First-principles data

Pt$_6$ZnGa$_8$Ge$_3$ in No. 115
functional: r²SCAN, from the optical spectrum
plasma energy of the free electrons: 6.30 eV

SrBiI in No. 139
functional: r²SCAN, from the optical spectrum
plasma energy of the free electrons: 4.18 eV

MoI$_2$F$_6$ in No. 69
functional: r²SCAN, from the optical spectrum
plasma energy of the free electrons: 4.13 eV

CaAl4 in I4/mmm, wavelength: 260, thickness: 10
functional: r²SCAN, from the optical spectrum
plasma energy of the free electrons: 4.62 eV

Ga2TaN2 in P63/mmc
functional: r²SCAN+rVV10, from the optical spectrum
plasma energy of the free electrons: 4.45 eV

Sr$_6$MgCd in No. 123, wavelength: 633, thickness: 10
functional: r²SCAN, from the optical spectrum
plasma energy of the free electrons: 3.28 eV

BaSbTe$_2$ in No. 123, wavelength: 532, thickness: 10
functional: PBEsol, from the optical spectrum
plasma energy of the free electrons: 5.45 eV

ScHfN$_2$ in No. 141, wavelength: 633, thickness: 10
functional: PBEsol, from the optical spectrum
plasma energy of the free electrons: 6.80 eV

Zr$_3$Pt in No. 223
functional: r²SCAN+rVV10, from the optical spectrum
plasma energy of the free electrons: 3.91 eV

Lu$_2$NCl$_2$ in No. 164
functional: r²SCAN+rVV10, from the optical spectrum
plasma energy of the free electrons: 3.71 eV

Hg$_2$Ta$_2$SeS$_3$ in No. 7, wavelength: 1016, thickness: 10
functional: r²SCAN+rVV10, from the optical spectrum
plasma energy of the free electrons: 3.18 eV

LiSc$_2$O$_3$ in No. 141, wavelength: 633, thickness: 10
functional: PBEsol, from the optical spectrum
plasma energy of the free electrons: 4.32 eV

NaLiIn2 in P4/mmm
functional: r²SCAN+rVV10, from the optical spectrum
plasma energy of the free electrons: 7.94 eV

TaBr$_2$F$_2$ in No. 65
functional: r²SCAN, from the optical spectrum
plasma energy of the free electrons: 2.42 eV

Sc$_3$Cd$_3$CN in No. 156, wavelength: 633, thickness: 10
functional: PBEsol, from the optical spectrum
plasma energy of the free electrons: 4.07 eV

Li$_4$ZrPt$_3$Au$_2$ in No. 123
functional: r²SCAN, from the optical spectrum
plasma energy of the free electrons: 5.25 eV

CaCuZn$_4$ in No. 187
functional: r²SCAN, from the optical spectrum
plasma energy of the free electrons: 6.39 eV

CuAu-type LiBi
functional: r²SCAN+rVV10, from the optical spectrum
plasma energy of the free electrons: 8.79 eV

SrPt in No. 194
functional: r²SCAN, from the optical spectrum
plasma energy of the free electrons: 3.44 eV

KZr$_2$Te$_6$ in No. 71
functional: r²SCAN+rVV10, from the optical spectrum
plasma energy of the free electrons: 4.07 eV

Rb$_2$Bi$_2$O$_5$ in No. 123
functional: r²SCAN, from the optical spectrum
plasma energy of the free electrons: 4.15 eV

Na$_2$CdPb in No. 216
functional: r²SCAN, from the optical spectrum
plasma energy of the free electrons: 2.51 eV

LiPtAl$_2$ in No. 225, wavelength: 800, thickness: 10
functional: PBEsol, from the optical spectrum
plasma energy of the free electrons: 7.01 eV

LuMgSn in I4/mmm
functional: r²SCAN+rVV10, from the optical spectrum
plasma energy of the free electrons: 3.33 eV

Pd$_2$AlI in No. 139
functional: r²SCAN, from the optical spectrum
plasma energy of the free electrons: 2.93 eV

CuAuAl$_4$ in No. 141
functional: r²SCAN, from the optical spectrum
plasma energy of the free electrons: 7.23 eV

SrNiCd$_2$ in No. 63
functional: r²SCAN, from the optical spectrum
plasma energy of the free electrons: 4.21 eV

Mg$_3$Ag$_{12}$Hg$_3$Ga$_2$ in No. 155, wavelength: 633, thickness: 10
functional: PBEsol, from the optical spectrum
plasma energy of the free electrons: 3.92 eV

Sr$_8$Cu$_3$In$_4$N$_5$ in No. 71
functional: r²SCAN+rVV10, from the optical spectrum
plasma energy of the free electrons: 2.26 eV

zinc-blende tin antimonide
functional: r²SCAN+rVV10, from the optical spectrum
plasma energy of the free electrons: 4.23 eV

Li$_2$MgBi$_2$ in No. 164
functional: r²SCAN+rVV10, from the optical spectrum
plasma energy of the free electrons: 5.37 eV

Y3AsS2 in R-3m
functional: r²SCAN, from the optical spectrum
plasma energy of the free electrons: 3.72 eV